Calculated properties

CoIrSi$_2$Sr$_2$ [P$\bar{4}$m2]; HSE12s; calculated VBM–CBM gap 0.00 eV
MgS$_3$Te$_2$Zn$_4$ [R3m]; HSE06; calculated VBM–CBM gap 1.30 eV